Compound & Case & Functional & Remark & Mean nearest-neighbor distance of C [Å] & Displacement of C from the lattice site [Å] & Mean nearest-neighbor distance of the replaced atom in the undoped host [Å] \\
\hline
InSb (F-43m) with C on 3.12% of the Sb sites (4.5×10²⁰ cm⁻³) & periodic array of neutral dopants, at the undoped r2SCAN+rVV10 lattice, site symmetry -43m & r2SCAN & not checked against measurements & 2.262 & 0.00 & 2.824 \\